When W diffusion along the (10-12)[1-210] symmetric tilt grain boundary in hcp Ru is calculated with PBEsol (remark: the same calculation in r2SCAN missed its lab check), the ΔE_sub of W relative to the most stable W state there is 0.00 eV and the ΔE(W_Ru–V_Ru) vs. the lowest-energy W configuration there is 1.73 eV.
When W diffusion along the Σ5 (001) twist grain boundary in fcc Rh is calculated with r²SCAN (remark: this method missed its lab check), the ΔE_sub of W relative to the most stable W state there is 0.00 eV, the ΔE(W_Rh–V_Rh) vs. the lowest-energy W configuration there is 1.34 eV and the relative energy of the W interstitial or interstitialcy, referenced to the most stable W state there is 1.79 eV.